Computed values

PbNpBr6 (space group R-3) by r2SCAN+rVV10 → basal-plane hole effective mass 3.4 m_0, hole effective mass along the c axis 2.2 m_0
CoIn2Te4 (space group I-42m) by r2SCAN+rVV10 → basal-plane hole effective mass 1.2 m_0, hole effective mass along the c axis 0.80 m_0
Tl$_{2}$PbIn$_{2}$Br$_{6}$ (space group C2/m) by r2SCAN+rVV10 → hole effective mass m$_{h}$* at 16° from the (100) normal 0.40 m_0, effective hole mass along a direction tilted 16° from the c axis 0.62 m_0, m$_{h}$* along b 1.3 m_0
BaSrCaWO6 (space group Cm) by DFT (r2SCAN) → m$_{h}$* along b 2.9 m_0, effective hole mass along a direction tilted 10° from the c axis 3.1 m_0, hole effective mass m$_{h}$* at 10° from the (100) normal 7.5 m_0
CsHoMgCl$_{6}$ (space group P312) by r2SCAN+rVV10 → basal-plane hole effective mass 3.5 m_0
HgTeCl (space group C2/m) by r2SCAN+rVV10 → m$_{h}$* along b 0.11 m_0, hole effective mass m$_{h}$* at 10° from the (100) normal 0.87 m_0, effective hole mass along a direction tilted 10° from the c axis 4.6 m_0
C$_{17}$H$_{11}$N$_{3}$ (space group P$\bar{1}$) by r2SCAN+rVV10 → effective mass of holes at 9° to the b-axis 3.2 m_0, m$_{h}$ at 20° to the (001) plane normal 9.8 m_0, hole band mass in a direction inclined at 25° to [100] 31 m_0
La$_{4}$Hf$_{3}$O$_{12}$ (space group P$\bar{1}$) by DFT (r2SCAN) → hole eff. mass (9° from [1$\bar{1}$0]) 1.8 m_0, hole eff. mass (8° from [110]) 29 m_0
RhSiTe (space group P2$_{1}$/c) by DFT (r2SCAN) → effective hole mass along a direction tilted 4° from the c axis 0.24 m_0, m$_{h}$* along b 0.34 m_0, hole effective mass m$_{h}$* at 4° from the (100) normal 0.98 m_0
CsTlMgBr$_{4}$ (space group P2$_{1}$/m) by r2SCAN+rVV10 → hole effective mass m$_{h}$* at 7° from the (100) normal 0.84 m_0, effective hole mass along a direction tilted 7° from the c axis 1.5 m_0, m$_{h}$* along b 4.2 m_0
ZnFeGeO$_{4}$ (space group P4$_{1}$22) by r2SCAN+U → basal-plane hole effective mass 30 m_0
Rb2TlHoF6 (space group I4/m) by DFT (r2SCAN) → basal-plane hole effective mass 2.0 m_0, hole effective mass along the c axis 1.1 m_0
KAg2NpBr8 (space group P-1) by r2SCAN+rVV10 → effective mass of holes at 2° to the b-axis 0.40 m_0, hole eff. mass (2° from [111]) 2.7 m_0, hole eff. mass (22° from [1$\bar{1}$$\bar{1}$]) 46 m_0
C$_{4}$H$_{8}$Cl$_{4}$N$_{3}$O$_{2}$P$_{3}$ (space group Cc) by r2SCAN+rVV10 → hole effective mass along [100] 3.3 m_0, m$_{h}$* along b 7.7 m_0
AgMg$_{2}$InS$_{4}$ (space group I$\bar{4}$2m) by DFT (r2SCAN) → basal-plane hole effective mass 1.2 m_0, hole effective mass along the c axis 2.6 m_0
Rb$_{2}$TeCl$_{4}$F$_{2}$ (space group C2/m) by r2SCAN+rVV10 → m$_{h}$* along b 0.82 m_0, hole eff. mass (27° from [10$\bar{1}$]) 36 m_0
rubidium lithium niobium sulfide (RbLi₂NbS₄) (space group I4̄2m, No. 121) by r2SCAN+rVV10 → basal-plane hole effective mass 2.3 m_0, hole effective mass along the c axis 1.6 m_0
RbNaSO$_{4}$ (space group P2$_{1}$/m) by DFT (r2SCAN) → hole effective mass along [100] 2.9 m_0, m$_{h}$* along b 4.0 m_0
C$_{10}$H$_{8}$Er$_{2}$N$_{4}$O$_{14}$S (space group C2/c) by r2SCAN+rVV10 → hole effective mass along the c axis 2.4 m_0, m$_{h}$* along b 4.6 m_0, hole effective mass perpendicular to the bc plane 40 m_0
Rb$_{3}$TbEr$_{2}$S$_{6}$ (space group C2/m) by r2SCAN+rVV10 → m$_{h}$* along b 0.64 m_0, hole effective mass along [100] 0.64 m_0, effective hole mass along the ab-plane normal 4.5 m_0
ordered Cs$_{0.5}$Rb$_{0.5}$TlCl$_{2}$ (space group P2/m) by r2SCAN+rVV10 → m$_{h}$* along b 1.9 m_0, hole eff. mass (4° from [101]) 1.9 m_0, hole eff. mass (3° from [10$\bar{1}$]) 2.4 m_0
Eu$_{2}$Mo$_{4}$O$_{15}$ (space group P$\bar{1}$) by DFT (r2SCAN) → hole eff. mass (19° from [110]) 26 m_0
scandium aluminate (ScAlO$_{3}$) (space group P2$_{1}$/m) by DFT (r2SCAN) → m$_{h}$ at 5° to the (001) plane normal 1.6 m_0, hole band mass in a direction inclined at 5° to [100] 4.4 m_0, m$_{h}$* along b 6.1 m_0
Rb2GdErS4 (space group P-3m1) by r2SCAN+rVV10 → basal-plane hole effective mass 0.76 m_0
LiSb$_{4}$F$_{13}$ (space group I$\bar{4}$) by DFT (r2SCAN) → basal-plane hole effective mass 8.5 m_0, hole effective mass along the c axis 10 m_0
Lu$_{3}$TaO$_{7}$ (space group Cmcm) by DFT (r2SCAN) → m$_{h}$* along b 1.9 m_0, hole effective mass along [100] 2.1 m_0, hole effective mass along the c axis 3.6 m_0
K2NaYCl6 (space group P21/c) by r2SCAN+rVV10 → m$_{h}$ at 16° to the (001) plane normal 8.8 m_0, m$_{h}$* along b 25 m_0, hole band mass in a direction inclined at 16° to [100] 31 m_0
CaCuScTe$_{3}$ (space group P2$_{1}$/m) by r2SCAN+rVV10 → m$_{h}$* along b 0.19 m_0, hole eff. mass (15° from [101]) 1.1 m_0, hole eff. mass (6° from [10$\bar{1}$]) 3.3 m_0
C$_{14}$H$_{8}$Se$_{2}$ (space group P2$_{1}$/c) by r2SCAN+rVV10 → m$_{h}$* along b 2.0 m_0, hole effective mass m$_{h}$* at 8° from the (100) normal 9.6 m_0, effective hole mass along a direction tilted 8° from the c axis 24 m_0
Cs$_{2}$PbSn$_{2}$S$_{4}$ (space group C2/m) by r2SCAN+rVV10 → m$_{h}$* along b 0.28 m_0, hole band mass in a direction inclined at 3° to [100] 3.4 m_0, m$_{h}$ at 3° to the (001) plane normal 4.7 m_0
Cs$_{3}$TlTe$_{4}$ (space group Immm) by r2SCAN+rVV10 → m$_{h}$* along b 0.88 m_0, hole effective mass along [100] 5.7 m_0, hole effective mass along the c axis 42 m_0
K3PdF6 (space group P21/c) by DFT (r2SCAN) → m$_{h}$* along b 8.1 m_0, hole effective mass along [100] 10 m_0